DFT results

GGA-PBEsol predicts that niobium diphosphide (P-1, no. 2) has an average volume per atom of 15.6 Å³/atom.